Simulation summary

Crystal, Space group, System, Functional, Remark, Result
BiSb3P4S4, P1, -, MACE-MPA-0+D3(BJ) (machine-learned potential), doubtful: it relaxed to a cell whose proportions differ from the given one's by over 8%, bulk elastic modulus 23 GPa
Ag2NiO2Se2Sr2, "I4/mmm, No. 139", -, PBEsol, -, electronic density of states near the Fermi level (within about 0.4 eV) 0.535 states/eV per atom; spin polarization near the Fermi level -38.97 %; largest single-site spin moment (m_max) 0.592 Bohr magnetons
Ga3Hf3Zn, "C2/m, No. 12", "Cd(Ga) (next to 1 Ga, 5 Hf and 3 Zn), 1 of 18 replaced", PBEsol, -, electronic density of states near the Fermi level (within about 0.4 eV) 0.507 states/eV per atom
C8Hf5Ti3, "C2/m, No. 12", -, PET-OMat-S (machine-learned potential), -, bulk elastic modulus 215 GPa
AgO7ScV2, "C2, No. 5", "W(V), 1 of 6 replaced", HSE06, -, energy of substitution 1.86 eV
CN2NbZr2, "P-3m1, No. 164", "Si(C), 25% Si substitution", LDA, -, electronic density of states near the Fermi level (within about 0.4 eV) 0.349 states/eV per atom
Co2MgSc, "Cmcm, No. 63", -, PBEsol, -, ρ_calc 5.620 g/cm3; average nearest-neighbor distance 2.583 Å; lattice parameter a 6.048 Å; cell parameter along the b axis 8.519 Å; unit cell dimension c 4.293 Å; mean nearest-neighbour (NN) distance of magnesium for a coordination number of 12 2.750 Å
K2Na2SeTe, P4mm, "Rb substituting for Na, 1 in 8", HSE06, -, lattice parameter a 4.977 Å; unit cell dimension c 8.144 Å; mean distance between the dopant and its 4 nearest neighbours 3.269 Å; change in average atomic volume 4.669 %
AsRuSb, "P21/c, No. 14", "(110)-oriented surface, thickness t = 12.4 Å", r2SCAN, -, average nearest-neighbor distance 2.480 Å; film thickness t from the outermost nuclear positions 12.65 Å; minimum interatomic distance 2.342 Å
AlC2V4, "Cmcm, No. 63", "Se(C), 1 of 12 replaced", PBEsol, -, energy of substitution 2.37 eV
NiP2W, "P63/mmc, No. 194", "(10-10)-oriented surface, thickness t = 14.4 Å", HSEsol, -, electronic density of states near the Fermi level (within about 0.2 eV) 0.333 states/eV per atom
Se6TaZr2, "R-3, No. 148", -, r²SCAN+D3(BJ), -, formation enthalpy -1.33 eV/atom
Pt3S2Se6V, -, "Rh(Pt) (site 3 of 3) in a sheet, 16.7% Rh substitution", mBEEF, -, net μ_spin per cell 1 Bohr magnetons; largest single-site spin moment (m_max) 1.379 Bohr magnetons
MoPt2, "C2/m, No. 12", -, PBEsol+DMFT, -, calculated energy band gap 0.00 eV
platinum ditelluride, -, nanosheet, PBEsol, -, valence band maximum below the vacuum level 4.76 eV
HfO8SiTi2, "Imm2, No. 44", "neutral Si(Ti) (site 1 of 2), vs. pure elements, 48 atoms/cell", PET-OMat-S (machine-learned potential), doubtful: the cell's symmetry or starting geometry may have kept it from a lower structure, formation energy 1.83 eV
S10Sn2Ti2V, "C2/m, No. 12", "nanosheet, 1L", r2SCAN, -, electron affinity 6.19 eV
GaIn2P2Sb, "Imm2, No. 44", -, HSE06, -, calculated largest spacing between adjacent energy levels near the Fermi level 1.036 eV; calculated E_gap (HOMO-LUMO) 1.036 eV
Cu2MgMnS4, "I-42m, No. 121", "(100)-oriented surface, thickness t = 10.6 Å", LDA, -, net spin moment 0.50 μ_B/atom
GeSi11, "C222, No. 21", "neutral V(Si) (site 1 of 5), calculated in a cell of 24 atoms", TASK, -, calculated E_gap (HOMO-LUMO) 0.000 eV
BiSb5Te9, "P3m1, No. 156", "neutral V(Te) (site 9 of 9), calculated in a cell of 45 atoms", HSE06+D3(BJ), -, calculated largest spacing between adjacent energy levels near the Fermi level 0.639 eV; calculated E_gap (HOMO-LUMO) 0.639 eV
AgKSe, "P4/nmm, No. 129", "(100)-oriented surface, thickness t = 17.8 Å", TM, -, calculated minimum direct band gap 0.568 eV
BaBi3, Pm-3m, "(311) surface, 9.1 Å film", r²SCAN+SOC, -, electron work function 3.09 eV
Cl6InNa3, "R-3, No. 148", "neutral V(Na) (site 2 of 2), calculated in a cell of 30 atoms", PBEsol, -, calculated largest spacing between adjacent energy levels near the Fermi level 3.584 eV; calculated E_gap (HOMO-LUMO) 0.000 eV
Ag2BeSe4Sn, "I-4, No. 82", "Bi(Se), 1 of 16 replaced", EV93, -, net μ_spin per cell 1 Bohr magnetons; largest single-site spin moment (m_max) 0.311 Bohr magnetons
F6MnSr, "R-3m, No. 166", "(11-20)-oriented surface, thickness t = 10.7 Å", HSE06, -, net spin moment 0.38 μ_B/atom
La2Zn5Al3, P-4m2, "neutral La vacancy, 40-atom cell", HSE06, -, electronic density of states near the Fermi level (within about 0.4 eV) 0.368 states/eV per atom
Ge2Pt2Y, "P4/nmm, No. 129", -, SevenNet-l3i5 (machine-learned potential), doubtful: it relaxed to a cell whose proportions differ from the given one's by over 8%, VRH shear modulus G 19.70 GPa; polycrystalline Young's modulus (Hill) 56.18 GPa; C11 136.4 GPa; C12 114.2 GPa; C13 120.0 GPa; C33 173.8 GPa
Cs3KSc4Te8, "Imm2, No. 44", -, BLYP, doubtful: it includes the strain energy of another functional's geometry, formation enthalpy -1.38 eV/atom
PtSSe3Zr, "Pm, No. 6", "neutral S(Se) (site 3 of 3), calculated in a cell of 24 atoms", evGW0@r²SCAN, -, calculated largest spacing between adjacent energy levels near the Fermi level 1.054 eV; calculated E_gap (HOMO-LUMO) 1.054 eV
Na2AgBi3ZrS8, C2/m, -, r²SCAN+rVV10, doubtful: it includes the strain energy of another functional's geometry, "energy of mixing ΔE_mix (reference states: Ag3Bi3ZrS8 and Na3Bi3ZrS8, both in space group R-3m) 4.312 meV/atom"
FeCoPd4, P4/mmm, "(101) surface, 10.5 Å film", GAM, doubtful: it includes the strain energy of another functional's geometry, surface energy σ 1.58 J m-2